* α-cristobalite SiO2(101) with 4.9 single silanols per nm², reaction O-H* + MoOCl4 → O-MoCl4(OH)*, 1.63 nm² cell: ωB97M-V//r²SCAN+rVV10 (remark: r2SCAN+rVV10 missed its lab check on barriers; a higher saddle may lie on the way) reaction barrier from the adsorbed state 1.02 eV, ΔE‡ relative to the separated reactants 0.05 eV
* amorphous HfO2 with 6.7 OH per nm², reaction [C6H5N]H* + Hf(NEtMe)4 → [C6H5N]Hf(NEtMe)3* + HNEtMe (Hf(NEtMe)4 = tetrakis(ethylmethylamido)hafnium) at a full inhibitor layer of aniline (bound by aniline + OH* → C6H6N* + H2O; 4.2 per nm²), less one molecule per cell,, 1.19 nm² cell: r²SCAN+rVV10 (remark: not checked against measurements; crowded by its periodic images; one patch of a glass that a learned potential made) reaction barrier from the adsorbed state 1.12 eV
* OH-terminated a-MoO3 (4.1 OH/nm²) as a model for molybdenum native oxide, reaction O-H* + MoO2Br2 → O-MoO2Br* + HBr, A = 1.46 nm² per cell: optB88-vdW//r²SCAN+rVV10 (remark: r2SCAN+rVV10 missed its lab check on barriers; from a constrained structure, not a true saddle; one patch of a glass that a learned potential made) reaction barrier from the adsorbed state 0.96 eV, ΔE‡ relative to the separated reactants -0.03 eV
* Co native oxide surface model: wurtzite CoO(0001), 5.7 OH/nm², all bridging, reaction Ru(tmm)(CO)3 → Ru(tmm)(CO)2* + CO (Ru(tmm)(CO)3 = tricarbonyl(trimethylenemethane)ruthenium), A = 1.40 nm² per cell: r²SCAN+rVV10 (remark: this method missed its lab check on barriers; a lower path may exist) reaction barrier from the adsorbed state 1.37 eV, ΔE‡ relative to the separated reactants 0.69 eV
* Si0.5Ge0.5(100), with OH on each dimer's Si and H on its Ge, on alternate sides of the row, reaction Ge-H* + aniline → Ge-NHPh* + H2, A = 1.22 nm² per cell: r²SCAN+rVV10 (remark: this method missed its lab check on barriers; one random arrangement of the alloy) reaction barrier from the adsorbed state 1.75 eV, ΔE‡ relative to the separated reactants 0.99 eV
* borophosphosilicate glass with three B and two P to 14 Si (modelled as Si28B6P4O75), reaction P-O + H2O → P-OH + H-O of one molecule with one P-O bond, at one 1.58 Å bond picked for a low transition state, with the attacked P bonded to 4 O, and the leaving O to 1 P and 1 Si at an angle of 131° to the bond: rev-vdW-DF2 on r²SCAN+rVV10 geometries (remark: barely checked against measurements; the glass is a bond-switching model; other bonds change too; probably about 0.2 eV too low, to judge by coupled cluster on molecules; the highest of 3 saddles; the H passes by way of another atom; includes the molecule's move from another atom, where it may react more easily; a higher saddle may lie on the way) barrier height from the molecule's lowest-energy configuration adjacent to the bond 1.15 eV
* amorphous Si2N2O (1.7 NH2/nm², 3.4 OH/nm², 3.4 NH/nm²), reaction O-H* + HfCp(NMe2)3 → O-Hf(C5H5)(NMe2)2* + HNMe2 (HfCp(NMe2)3 = (cyclopentadienyl)tris(dimethylamido)hafnium), A = 1.18 nm² per cell: r²SCAN+rVV10 (remark: this method missed its lab check on barriers; its edge-sharing tetrahedra may be unusually reactive; one patch of a glass that a learned potential made; the slab has a lower form) reaction barrier from the adsorbed state 0.09 eV, ΔE‡ relative to the separated reactants -0.92 eV
* H-Si(100) surface (2×1, 1 H on each dimer atom), etch step (*Si)2(*SiH)SnF + HF(g) → (*Si)(*SiH)SnF2 + *SiH (HF breaking the Sn-Si back bond; Sn in place of the reacting Si atom), simulation cell of 1.18 nm²: HSE06-D3(BJ)//r²SCAN+rVV10 with a ωB97M-V cluster correction (remark: r2SCAN+rVV10 missed its lab check on barriers) activation energy Ea with respect to the adsorbed reactant state 1.83 eV, saddle-point energy relative to the separated-reactant asymptote 1.26 eV, reverse barrier 1.23 eV
* GaN(0001), with three Cl for every four top Ga atoms, etch step *GaCl + *N + HF(g) + H2O(g) → *GaCl-F + *N-H + H2O(g) (HF splitting its H-F bond over GaCl and N, with H2O as the proton's relay), at a site where one N atom starts bonded to Ga at 1.93, Ga at 1.94, Ga at 1.95, Ga at 1.98 Å, 1.05 nm² cell: HSE06-D3(BJ)//r²SCAN+rVV10 (remark: not checked against measurements; a higher saddle may lie on the way; other bonds change too; the polar slab has an unscreened field; the saddle covers only a later part of the step) energy barrier from the adsorbed state 1.90 eV, saddle-point energy relative to the separated reactants 0.67 eV, overall barrier height with desorption, max(Ej − Ei) for state j after state i 1.95 eV
* 4H-SiC(0001), otherwise H-terminated, reaction NH2* → NH* + H* (decomposition of an adsorbed fragment; the group's H moves to a surface Si atom that is two bonds from its site) at two neighbouring top atoms (Si-NH2 and bare Si), A = 0.98 nm² per surface cell: HSE06-D3(BJ)//r²SCAN+rVV10 (remark: r2SCAN+rVV10 missed its lab check on barriers) activation energy 1.82 eV, reverse barrier 0.74 eV
* Cu(111) (clean surface), reaction SiMe2(tBu)(NMe2) → C8H20NSi* + H* (by C-H scission; SiMe2(tBu)(NMe2) = (tert-butyl)(dimethylamino)dimethylsilane), A = 0.88 nm² per cell: optB88-vdW//r²SCAN+rVV10 (remark: r2SCAN+rVV10 missed its lab check on barriers) reaction barrier from the adsorbed state 0.99 eV, ΔE‡ relative to the separated reactants 0.12 eV
* Pt(111), with a quarter layer of O in fcc hollows (2×2), reaction RuCp2 → Ru(C5H5)* + C5H5* (dissociative adsorption), 1.07 nm² cell: RPBE//r²SCAN+rVV10 (remark: r2SCAN+rVV10 missed its lab check on barriers; a lower path may exist; its electronic state is in doubt) energy barrier measured from the adsorbed state 1.42 eV, ΔETS with reactants at infinite separation as reference 1.71 eV, reverse barrier 0.17 eV, maximum uphill energy along the reaction pathway, from any state to any later one 1.88 eV